Simulation summary

Calculations on Sc2MoSi2 [C2/m] with r²SCAN yield a calculated band-gap energy of 0.00 eV. Calculations on Ti$_2$HfSbN$_2$ [P6$_3$/mmc, No. 194] with GGA-PBEsol yield a shear modulus of elasticity of 68 GPa and an elastic modulus of 182 GPa.